{"formula": "4H-SiC", "sg": "P63mc", "case": "As on Si's site next to Cl on C's site, on the hexagonal site of C and the hexagonal site of Si, net spin 0 μB at charge 0 and 1 μB at charge -1", "xc": "r2SCAN + one-dimensional multiphonon theory with HSE06 coupling", "remark": "a lower electronic state was found; depends on the cell's size; one charge would lose its carrier to a band; such values missed their lab check badly, and real capture can be far faster", "σn (direct multiphonon, 300 K, q = 0) [cm²]": 1.2e-17}
{"formula": "beta-Ga2O3", "sg": "C2/m", "case": "Bi on Ga's site, on the Ga site with 6 O neighbours at a mean 2.00 Å, net spin 1 μB at charge +1 and 0 μB at charge 0", "xc": "HSE06 + one-dimensional multiphonon theory", "remark": "the host also self-traps holes; such values missed their lab check badly, and real capture can be far faster", "hole capture cross section by direct multiphonon emission at room temperature for the defect in charge state 0 [cm²]": 1.5e-20, "hole capture cross section by direct multiphonon emission at 150 K for the defect in charge state 0 [cm²]": 6.4e-21, "hole capture cross section by direct multiphonon emission at 450 K for the defect in charge state 0 [cm²]": 4.8e-20, "direct multiphonon rate coefficient for hole capture at room temperature into the defect with initial charge q = 0 [cm³/s]": 9.1e-14, "activation energy of the hole capture cross section near 300 K for charge state 0 [eV]": 0.06}
{"formula": "cassiterite (SnO2)", "case": "Pt incorporated on the Sn sublattice, total magnetization (μB): 1 for q = +1, 0 for q = 0", "xc": "HSE06 + one-dimensional multiphonon theory", "remark": "such values missed their lab check badly, and real capture can be far faster", "hole capture cross section by direct multiphonon emission at room temperature for the defect in charge state 0 [cm²]": 1.2e-14, "hole capture cross section by direct multiphonon emission at 150 K for the defect in charge state 0 [cm²]": 1.7e-14, "hole capture cross section by direct multiphonon emission at 450 K for the defect in charge state 0 [cm²]": 9.7e-15, "direct multiphonon rate coefficient for hole capture at room temperature into the defect with initial charge q = 0 [cm³/s]": 1.2e-07, "activation energy of the hole capture cross section near 300 K for charge state 0 [eV]": -0.01}
{"formula": "HfZrO4", "sg": "Pc", "case": "Ti incorporated on the Hf sublattice, total magnetization (μB): 1 for q = +1, 0 for q = 0", "xc": "HISS + one-dimensional multiphonon theory with HSE06 coupling", "remark": "the same atoms are lower as another defect; the carrier changes its orbital on the way; the host also self-traps holes; from an extrapolated curve; near or past the s-wave limit, so it only shows fast capture; such values missed their lab check badly, and real capture can be far faster", "hole capture cross section by direct multiphonon emission at room temperature for the defect in charge state 0 [cm²]": 2e-14}
{"formula": "baddeleyite-type HfO2", "case": "missing O atom neighboring S incorporated on the O sublattice, O sites: CN = 3 to Hf, d_avg = 2.08 Å, and CN = 3 to Hf, d_avg = 2.08 Å, M = 1 μB (q = +3), 0 μB (q = +2), metastable at q = +3", "xc": "HSE06 + one-dimensional multiphonon theory", "remark": "it has rearranged away from the named sites; one charge is never the lowest (negative U); the carrier changes its orbital on the way; the host also self-traps holes; from an extrapolated curve; other routes probably dominate; the repulsion is overstated; depends on where the coupling is taken; such values missed their lab check badly, and real capture can be far faster", "hole capture cross section by direct multiphonon emission at room temperature for the defect in charge state +2 [cm²]": 6e-22, "hole capture cross section by direct multiphonon emission at 150 K for the defect in charge state +2 [cm²]": 1.6e-23, "hole capture cross section by direct multiphonon emission at 450 K for the defect in charge state +2 [cm²]": 3.2e-21, "direct multiphonon rate coefficient for hole capture at room temperature into the defect with initial charge q = +2 [cm³/s]": 4e-15, "activation energy of the hole capture cross section near 300 K for charge state +2 [eV]": 0.12}